With HSE06, we obtain for O vacancy with 2 added H atoms near the amorphous Al2O3/amorphous InGaZn4O7 interface (1.9 Å from interface 1 on the amorphous Al2O3 side) (remark: one site in one model) a net spin moment (charge state 0) of 0.00 μB.

With HSE06, we obtain for an O vacancy near the interface of amorphous ZrO2 on amorphous Al2O3 (5.2 Å into the amorphous Al2O3 from interface 2, at a site bonded to 3 Al) (remark: one site in one model) a net spin moment (charge state 0) of 0.00 μB and a shortest distance across the vacancy, Al-Al (charge state 0) of 2.62 Å.